Formula	System	Theory	Remark	Result
TiN (100), bare	reaction [C6H5N]H* + MoO2(acac)2 → [C6H5N]MoO2(acac)* + Hacac (MoO2(acac)2 = bis(acetylacetonato)dioxomolybdenum) at a full inhibitor layer of aniline (bound by aniline → C6H6N* + ½ H2; 4.5 per nm²), less one molecule per cell,, 1.78 nm² cell, gas at 10 Pa	transition-state theory on optB88-vdW//r²SCAN+rVV10	not checked against measurements; from a constrained structure, not a true saddle; its electronic state is in doubt; the top may be a constrained point on the way into the layer; with estimated vibrations	log10 of the site-normalised net rate (s⁻¹) at 150 °C, parallel reactions not considered 2.5; log10 of the site-normalised net rate (s⁻¹) at 250 °C, parallel reactions not considered 1.5; log10 of the site-normalised net rate (s⁻¹) at 350 °C, parallel reactions not considered 0.8
dried a-SiO2 with strained, exposed Si sites and 1.4 free OH/nm²	reaction O-H* + Hf(NEtMe)4 → O-Hf(NEtMe)3* + HNEtMe (Hf(NEtMe)4 = tetrakis(ethylmethylamido)hafnium), 1.45 nm² cell, gas at 10 Pa	transition-state theory on rev-vdW-DF2//r²SCAN+rVV10	this method missed its lab check on sticking probabilities; no saddle was found; one patch of a glass that a learned potential made; the path is probably at a poor site; the slab has a lower form	log10 of the site-normalised net rate (s⁻¹) at 150 °C, parallel reactions not considered 0.6; log10 of the site-normalised net rate (s⁻¹) at 250 °C, parallel reactions not considered 3.5; log10 of the site-normalised net rate (s⁻¹) at 350 °C, parallel reactions not considered 4.0
clean W(110)	reaction Hf(NMe2)4 → Hf(NMe2)3* + NMe2* (Hf(NMe2)4 = tetrakis(dimethylamido)hafnium) at a full inhibitor layer of octylphosphonic acid (bound by OctPO3H2 → PC8H18O3* + ½ H2; 5.4 per nm²), less one molecule per cell,, 1.48 nm² cell, gas at 10 Pa	transition-state theory on r²SCAN+rVV10	not checked against measurements; a surface atom is drawn up, over an unknown barrier; from a constrained structure, not a true saddle; the final products' energy is unknown; the inhibitors move aside, over an unknown barrier; the reference layer relaxed to a lower form; with estimated vibrations	log10 of the site-normalised net rate (s⁻¹) at 150 °C, parallel reactions not considered -120.0; log10 of the site-normalised net rate (s⁻¹) at 250 °C, parallel reactions not considered -98.4; log10 of the site-normalised net rate (s⁻¹) at 350 °C, parallel reactions not considered -83.8
aminated m-HfO2(001) with 3.8 bridging NH2/nm² and 3.8 bridging OH/nm²	reaction C4H9S* → C4H8 + S* + H* at a full inhibitor layer of butanethiol (bound by BuSH + NH2* → C4H9S* + NH3; 3.8 per nm²), 1.06 nm² cell	transition-state theory on ωB97M-V//r²SCAN+rVV10	r2SCAN+rVV10 missed its lab check on layers' densities and losses; a higher saddle may lie on the way; other bonds change too; the slab has a lower form; with estimated vibrations	log10 of the site-normalised net rate (s⁻¹) at 150 °C, parallel reactions not considered -25.4; log10 of the site-normalised net rate (s⁻¹) at 250 °C, parallel reactions not considered -17.9; log10 of the site-normalised net rate (s⁻¹) at 350 °C, parallel reactions not considered -12.9; log10 of the site-normalised net rate (s⁻¹) at 450 °C, parallel reactions not considered -9.2
clean Ru(0001)	reaction NiCp2 → C10H9Ni* + H* (by C-H scission; NiCp2 = bis(cyclopentadienyl)nickel) at a full inhibitor layer of aniline (bound by aniline → C6H6N* + ½ H2; 1.9 per nm²), 1.57 nm² cell, gas at 10 Pa	transition-state theory on r²SCAN+rVV10	not checked against measurements; assumes that the H is carried off; from a constrained structure, not a true saddle; the top may be a constrained point on the way into the layer; with estimated vibrations	log10 of the site-normalised net rate (s⁻¹) at 150 °C, parallel reactions not considered 4.3; log10 of the site-normalised net rate (s⁻¹) at 250 °C, parallel reactions not considered 4.2; log10 of the site-normalised net rate (s⁻¹) at 350 °C, parallel reactions not considered 3.6
bare Cu(111)	reaction Hf(NMe2)4 → C8H23HfN4* + H* (by C-H scission; Hf(NMe2)4 = tetrakis(dimethylamido)hafnium) at a full inhibitor layer of octylphosphonic acid (bound by OctPO3H2 → PC8H18O3* + ½ H2; 5.4 per nm²), 1.48 nm² cell, gas at 10 Pa	transition-state theory on rev-vdW-DF2//r²SCAN+rVV10	not checked against measurements; a structure isn't fully relaxed; a surface atom is drawn up, over an unknown barrier; from a constrained structure, not a true saddle; its electronic state is in doubt; the final products' energy is unknown; the inhibitors move aside, over an unknown barrier; with estimated vibrations	log10 of the site-normalised net rate (s⁻¹) at 150 °C, parallel reactions not considered -61.8; log10 of the site-normalised net rate (s⁻¹) at 250 °C, parallel reactions not considered -51.0; log10 of the site-normalised net rate (s⁻¹) at 350 °C, parallel reactions not considered -43.7